Simulation summary

At the r2SCAN level, a (100)-oriented Zr2Nb2C3 surface (No. 12) (top layer a half layer of C, then Zr) shows a work function of 4.9 eV.
According to HSE06, a (110)-oriented AgHg2GaS4 surface (No. 121) (top layer S, then 2 Hg, from the bulk band edges) has an electron affinity of 5.2 eV.
According to r2SCAN with HSE06 band edges, a Zn self-interstitial in MgZn4S5 (No. 156) (remark: further charges may be stable) has a unpaired electrons (charge +2) of 0.00, a unpaired electrons (charge +1) of 1 and a unpaired electrons (charge 0) of 0.00.
According to r2SCAN with HSE06 band edges, interstitial O in SrTiO3 (R-3c) (in the growth that favours it most) (remark: further charges may be stable; By its imaginary polar vibration the perfect crystal would distort at 0 K, and these numbers are for the undistorted form) has a formation energy with Fermi level at valence band top (charge 0) of 2.81 eV, a formation energy with Fermi level at valence band top (charge -1) of 5.30 eV and a formation energy with Fermi level at valence band top (charge -2) of 7.10 eV.
At the DD-RSH-CAM level, a vacancy on the Cs sublattice in CsErZnSe3 (No. 63) (remark: further charges may be stable; 4f levels left out) shows a transition level above valence band (0/-1) of 0.18 eV and a transition level below conduction band (0/-1) of 3.46 eV.
According to r2SCAN+rVV10 with HSE06 band edges, a Li-on-Zn substitution in MgCdZn2Se4 (No. 121) (defect formation energy minimized over growth conditions) (remark: further charges may be stable) has a formation energy with Fermi level at valence band top (charge +1) of 1.40 eV, a formation energy with Fermi level at valence band top (charge 0) of 1.00 eV and a formation energy with Fermi level at valence band top (charge -1) of 1.36 eV.
According to r2SCAN, a substitutionally disordered alloy of ScxZr1−xAl3 (x = 0.25) (No. 221) has a mean nearest neighbour distances (Sc–Al) of 2.88 Å and a mean nearest neighbour distances (Zr–Al) of 2.89 Å.
At the r2SCAN with HSE06 band edges level, a C-on-N substitution in Sr7GeN6 (No. 60) (8d site (0.04, 0.4, 0.36), in equilibrium with the host's decomposition products) shows a formation energy with Fermi level in mid gap of 3.83 eV.